DFT results

Calculations on Ir3LaSi2 [P6/mmm, No. 191] (-3% biaxial strain parallel to (0001), zero out-of-plane strain) with PET-MAD-S 1.6 (machine-learned potential) yield an elastic strain energy of 40.44 meV per atom and a direction-averaged in-plane stress σip (positive for tension) of -13.85 GPa.
With DFT (PBEsol), we obtain for SnHfSrBaO6 [P4_2/mmc, No. 131] (-4.5% biaxial strain parallel to (001), zero out-of-plane strain) an elastic strain energy of 86.91 meV per atom and a direction-averaged in-plane stress σip (positive for tension) of -24.84 GPa.
Calculations on L10 ZnPt (+2% equibiaxial strain in (001)) with PET-OMat-S (machine-learned potential) yield an elastic strain energy of 5.906 meV per atom and a direction-averaged in-plane stress σip (positive for tension) of 3.133 GPa.
With DFT (PBE), we obtain for SnGe2Si7 [R3m, No. 160] (+2.25% equibiaxial strain in (0001)) an elastic strain energy of 11.78 meV per atom and a direction-averaged in-plane stress σip (positive for tension) of 3.641 GPa.
With PET-OMAD-S (machine-learned potential), we obtain for SnGeSi14 [P-42m, No. 111] (+3% [001] uniaxial strain) an elastic strain energy of 5.590 meV per atom and a σ (uniaxial, tension positive) of 2.893 GPa.
Calculations on Pb5S2Se3 [R-3m, No. 166] (+1% [11-20] uniaxial strain) with PET-OMat-S (machine-learned potential) yield an elastic strain energy of 0.386 meV per atom and a σ (uniaxial, tension positive) of 0.449 GPa.
With SevenNet-l3i5 (machine-learned potential), we obtain for NbTi2HfSi8 [Amm2, No. 38] (+3% equibiaxial strain in (001)) an elastic strain energy of 22.43 meV per atom and a direction-averaged in-plane stress σip (positive for tension) of 7.723 GPa.
Calculations on ZnNaAs [P4/nmm, No. 129] (+1.5% equibiaxial strain in (001)) with DFT-LDA yield an elastic strain energy of 3.130 meV per atom and a direction-averaged in-plane stress σip (positive for tension) of 1.703 GPa.
With SevenNet-l3i5 (machine-learned potential), we obtain for RuNbO4 [Cmmm] (+2.25% shear strain between [001] and [010]) an elastic strain energy of 0.928 meV per atom and a shear stress component of 1.152 GPa.
Calculations on Sn2Cu3Ag3 [Pm, No. 6] (-3% equibiaxial strain in (001)) with PET-OMAD-S (machine-learned potential) yield an elastic strain energy of 8.339 meV per atom and a direction-averaged in-plane stress σip (positive for tension) of -2.639 GPa.
Calculations on Zn2SSe [P-4m2] (+2.25% biaxial strain in the (001) plane, other dimensions held) with PET-OMat-S (machine-learned potential) yield an elastic strain energy of 9.029 meV per atom and a direction-averaged in-plane stress σip (positive for tension) of 2.801 GPa.
Calculations on antifluorite dilithium selenide (+1.5% equibiaxial strain in (110)) with SevenNet-l3i5 (machine-learned potential) yield an elastic strain energy of 1.851 meV per atom and a direction-averaged in-plane stress σip (positive for tension) of 1.043 GPa.
Calculations on Mo3WS8 [Cm, No. 8] (+0.5% [001] uniaxial strain) with PBE+D3(BJ) yield an elastic strain energy of 0.294 meV per atom and a σ (uniaxial, tension positive) of 1.086 GPa.
Calculations on ScInAlN3 [I4mm] (+1% biaxial strain in the (001) plane) with DFT (PBEsol) yield an elastic strain energy of 2.229 meV per atom and a direction-averaged in-plane stress σip (positive for tension) of 3.281 GPa.
Calculations on wurtzite BeSe [P63mc] (+1.5% biaxial strain in the (0001) plane) with MACE-MPA-0 (machine-learned potential) yield an elastic strain energy of 4.439 meV per atom and a direction-averaged in-plane stress σip (positive for tension) of 2.600 GPa.
With MACE-MPA-0 (machine-learned potential), we obtain for Ni2Co2GeSi3 [Pm, No. 6] (+1% [001] uniaxial strain) an elastic strain energy of 0.513 meV per atom and a σ (uniaxial, tension positive) of 1.334 GPa.
Calculations on SnPb2SiGe4 [Amm2] (-0.75% biaxial strain in the (010) plane) with SevenNet-l3i5 (machine-learned potential) yield an elastic strain energy of 0.734 meV per atom and a direction-averaged in-plane stress σip (positive for tension) of -0.541 GPa.
Calculations on BiSb3Se2Te4 [Cm] (+2.25% uniaxial strain along [010]) with PET-MAD-S 1.6+D3(BJ) (machine-learned potential) yield an elastic strain energy of 2.209 meV per atom and a σ (uniaxial, tension positive) of 0.987 GPa.
Calculations on Ti2PbSrO6 [P4/mmm, No. 123] (-2.4% equibiaxial strain in (001)) with DFT (PBE) yield an elastic strain energy of 15.67 meV per atom and a direction-averaged in-plane stress σip (positive for tension) of -8.887 GPa.
Calculations on C [Fd-3m] (+2% biaxial strain in the (001) plane) with DFT (r2SCAN) yield an elastic strain energy of 15.93 meV per atom and a direction-averaged in-plane stress σip (positive for tension) of 22.31 GPa.
With DFT-LDA, we obtain for AuCu3-type lanthanum tristannide (+1.5% [001] uniaxial strain) an elastic strain energy of 1.070 meV per atom and a σ (uniaxial, tension positive) of 0.806 GPa.
Calculations on low quartz (silicon(IV) oxide) (-4.5% equibiaxial strain in (0001)) with Tersoff (force field) yield an elastic strain energy of 18.67 meV per atom and a direction-averaged in-plane stress σip (positive for tension) of -4.840 GPa.
With DFT (PBEsol), we obtain for HgZnTe2 [R3m] (+2% biaxial strain in the (11-20) plane, other dimensions held) an elastic strain energy of 7.578 meV per atom and a direction-averaged in-plane stress σip (positive for tension) of 1.928 GPa.
Calculations on SnSi3Ge4 [Pmm2, No. 25] (-3% equibiaxial strain in (001)) with GFN1-xTB (tight binding) yield an elastic strain energy of 14.55 meV per atom and a direction-averaged in-plane stress σip (positive for tension) of -3.293 GPa.
Calculations on TiZrHf2O8 [Cmmm, No. 65] (-1.2% equibiaxial strain in (010)) with DFT (PBEsol) yield an elastic strain energy of 6.663 meV per atom and a direction-averaged in-plane stress σip (positive for tension) of -7.259 GPa.
Calculations on TaNb7N8 [Fmm2] (-1% uniaxial strain along [001]) with DFT (PBEsol) yield an elastic strain energy of 1.693 meV per atom and a σ (uniaxial, tension positive) of -5.154 GPa.
With MACE-MPA-0 (machine-learned potential), we obtain for InCdScO4 [Imma, No. 74] (+1.5% [100] uniaxial strain) an elastic strain energy of 1.384 meV per atom and a σ (uniaxial, tension positive) of 2.106 GPa.
Calculations on ZrSn3C4 [P-43m] (+0.5% uniaxial strain along [001]) with SevenNet-0 (machine-learned potential) yield an elastic strain energy of 0.146 meV per atom and a σ (uniaxial, tension positive) of 0.572 GPa.
Calculations on PtRuGeSi [P2_1, No. 4] (-0.75% equibiaxial strain in (010)) with MACE-MPA-0+D3(BJ) (machine-learned potential) yield an elastic strain energy of 1.103 meV per atom and a direction-averaged in-plane stress σip (positive for tension) of -1.724 GPa.
With PET-OMAD-S (machine-learned potential), we obtain for TiCoCuO4 [Imma, No. 74] (-1.5% equibiaxial strain in (001)) an elastic strain energy of 3.109 meV per atom and a direction-averaged in-plane stress σip (positive for tension) of -3.371 GPa.
With DFT (PBE), we obtain for InGaAl2O6 [R3] (+2% biaxial strain in the (0001) plane) an elastic strain energy of 10.45 meV per atom and a direction-averaged in-plane stress σip (positive for tension) of 8.359 GPa.
Calculations on Nb2VHfN4 [P2/m, No. 10] (-1.6% equibiaxial strain in (100)) with PET-OMAD-S (machine-learned potential) yield an elastic strain energy of 6.613 meV per atom and a direction-averaged in-plane stress σip (positive for tension) of -6.122 GPa.